Computed values

Task: estimate the PBEsol + Landauer transport result for Cl at the Σ9 (114)[1-10] symmetric tilt grain boundary in bcc Mo (interstitial, 4.75 solute atoms per nm²) (remark: the same calculation in r2SCAN missed its lab check on pure metals' clean boundaries; the solute changed the boundary's structure).
Answer: specific resistance added to the clean boundary's 0.25 fΩ m², specific resistance 1.09 fΩ m², mean electron reflection probability 58.0 % and Landauer conductance per area 0.5316 ×10¹⁵ S/m²

Task: estimate the r2SCAN + Landauer transport result for Cu at the (20-21)[1-210] symmetric tilt boundary in hexagonal close-packed Ru (Ru-site substitution, solute areal density 1.39 nm⁻²) (remark: this method missed its lab check on pure metals' clean boundaries; may not be converged).
Answer: specific resistance added to the clean boundary's 0.067 fΩ m², specific resistance 0.534 fΩ m², mean electron reflection probability 44.5 % and Landauer conductance per area 0.8336 ×10¹⁵ S/m²